First-principles data

Q: What does HSE06 give for MgHfSn$_2$(10-10) (space group R-3m) (8.6 Å thin film) (remark: doubtful: it includes the strain energy of another functional's geometry)?
A: The specific surface energy is 0.91 J/m2.

Q: What does PBEsol give for a neutral Mo-on-Ta antisite defect (MoTa) (site 1 of 2) in Ta$_4$Mo$_3$ (space group R-3m) (supercell of 28 atoms)?
A: The density of states within about 0.4 eV of the Fermi energy is 0.703 states/eV per atom.

Task: estimate the PBEsol result for Sc$_2$CoSiGe(0 1 0) (space group C2/m) (7.9 Å thin film).
Answer: specific surface energy 2.15 J/m2

Task: estimate the r2SCAN+D3(BJ)-ATM result for ordered InP$_{0.5}$As$_{0.5}$(0 1 0) (space group Cm) (8.5 Å thin film) (remark: doubtful: it includes the strain energy of another functional's geometry).
Answer: specific surface energy 0.73 J/m2

Task: estimate the r2SCAN result for V$_2$IrC (space group R3m).
Answer: volume 11.4 Å^3/atom

Task: estimate the HSE06+D3(BJ) result for a freestanding sheet of PbCdBr$_2$I$_2$ (space group C2/m) (thickness 1 layer) (remark: doubtful: it includes the strain energy of another functional's geometry).
Answer: enthalpy of formation -0.97 eV per atom

Task: estimate the DD-RSH-CAM result for a neutral W-on-Mo antisite defect (WMo) (site 1 of 2) in WMoSe$_3$Te (space group Pmm2) (supercell of 24 atoms).
Answer: calculated maximum gap around the Fermi energy 1.031 eV and calculated ε(lowest unoccupied) − ε(highest occupied) 1.031 eV

Q: What does PBEsol give for Ir$_2$SnPb$_7$ (space group Cm)?
A: The volume is 25.4 Å^3/atom.

Task: estimate the r2SCAN result for a neutral vacant As site (VAs) in HfZrSbAs (space group P-6m2) (supercell of 32 atoms).
Answer: density of states within about 0.4 eV of the Fermi energy 0.470 states/eV per atom

Q: What does vdW-DF3-opt1 give for Ga substituting for Rh in SrRhPF (space group P4/nmm) (1 in 8) (remark: doubtful: it includes the strain energy of another functional's geometry)?
A: The substitutional energy is 1.57 eV.

Task: estimate the r2SCAN result for a neutral vacant Pd site (VPd) in SrZrPd$_2$ (space group P4/mmm) (supercell of 32 atoms).
Answer: density of states within about 0.4 eV of the Fermi energy 0.608 states/eV per atom

Task: estimate the HSE06 result for Zr replacing Sc (ZrSc) (site 2 of 3) in Sc$_3$Se$_2$ (space group Pnma) (sublattice concentration 1/24).
Answer: density of states within about 0.4 eV of the Fermi energy 0.383 states/eV per atom

Task: estimate the BEEF-vdW result for Ag replacing Rh (AgRh) (next to 6 Sc and 2 Zr) in Sc$_5$ZrRh$_6$ (space group C2/m) (sublattice concentration 1/18) (remark: doubtful: it includes the strain energy of another functional's geometry).
Answer: substitutional energy 1.89 eV

Q: What does HSE06+D3(BJ) give for the (0 0 1) facet of copper diphosphide (CuP$_2$) (space group P2$_1$/c) (13.7 Å thin film)?
A: The calculated minimum direct band gap is 0.685 eV.

Q: What does HSE06 give for the (10-11) surface of trigonal BaSi2 (space group P-3m1) (11.6 Å film) (remark: doubtful: it includes the strain energy of another functional's geometry)?
A: The specific surface energy is 0.52 J/m2.

Q: What does PBEsol+DMFT give for Pd replacing Li (PdLi) in ilmenite-type lithium niobate (space group R-3) (sublattice concentration 1/8)?
A: The largest long-lived d-shell local moment in the paramagnetic state is 0.870 μ_B and the largest instantaneous d-electron local moment is 1.014 μ_B.

Task: estimate the HSE06 result for NbRu$_3$Al$_2$ (space group P4/mmm).
Answer: density of states within about 0.4 eV of the Fermi energy 0.264 states/eV per atom

Task: estimate the r2SCAN result for Pd substituting for Ge (next to 3 Co and 6 Ti) in TiCoGe (space group P31m) (1 in 9).
Answer: spin polarisation near the Fermi level 6.61 %

Task: estimate the HSE06 result for the (110) surface of AuInSb (space group F-43m) (4.7 Å film) (remark: doubtful: it includes the strain energy of another functional's geometry).
Answer: specific surface energy 0.40 J/m2

Q: What does HSE12s give for the (010) surface of Al2O3 (space group P21/c) (18.0 Å film)?
A: The calculated minimum direct band gap is 5.226 eV.
When bulk Al2O3 (α, R-3c) is measured, the band gap is 8.8 eV (direct).

Q: What does HSE06 give for InSn$_5$O$_3$F$_3$Br$_3$ (space group P1) (intermediate defect pair) (remark: doubtful: it includes the strain energy of another functional's geometry)?
A: The pair interaction energy E$_{int}$ (negative values indicate attraction) is -0.813 eV.

Q: What does r2SCAN+SOC give for Pt$_6$NbAl$_8$ (space group Cm) (intermediate defect pair)?
A: The density of states within about 0.4 eV of the Fermi energy is 0.261 states/eV per atom.

Task: estimate the r2SCAN result for a neutral C vacancy (site 2 of 3) in Nb2Ti3C5 (space group R-3m) (40-atom cell).
Answer: mean radial shift ⟨Δr⟩ of the defect's first neighbours (negative if inward) 0.062 Å and maximum atomic displacement in the host lattice 0.077 Å

Task: estimate the HSE03 result for BaSb$_2$Al$_2$O$_7$ (space group R32).
Answer: calculated maximum gap around the Fermi energy 4.205 eV and calculated ε(lowest unoccupied) − ε(highest occupied) 4.205 eV